1. CaAl2SiS6 [Cmce]: PBEsol B0 36 GPa
2. NaTl2LaS3 [P21/m]: r²SCAN+rVV10 B0 25 GPa
3. rhombohedral magnesium metaniobate [#146]: r²SCAN B0 120 GPa
4. Be3V2O8 [C2]: r²SCAN B0 121 GPa
5. rhombohedral plumbous oxide [#146]: r²SCAN B0 21 GPa; vs experimental value: PbO (massicot, Pbcm): bulk modulus 23 GPa (compression)
6. trigonal InTe2 [#164]: r²SCAN+rVV10 B0 51 GPa
7. hexagonal HgNbHSe2 [#187]: r²SCAN+rVV10 B0 44 GPa
8. hexagonal PdBi [#194]: r²SCAN+rVV10 B0 106 GPa
9. orthorhombic BaGeN2 [#64]: r²SCAN B0 96 GPa
10. trigonal Ni2Ga2Ge2O9 [#165]: r²SCAN+U B0 228 GPa
11. tetragonal RuAl2 [#139]: r²SCAN B0 185 GPa
12. InGa12AlN14 [P3]: r²SCAN B0 193 GPa
13. orthorhombic Ba3InAsP2 [#64]: r²SCAN B0 41 GPa
14. orthorhombic LiPrZn2Al2 [#65]: r²SCAN B0 69 GPa
15. rhombohedral PbGe2I6 [#148]: r²SCAN+rVV10 B0 17 GPa
16. tetragonal Al2GeSe [#122]: r²SCAN+rVV10 B0 65 GPa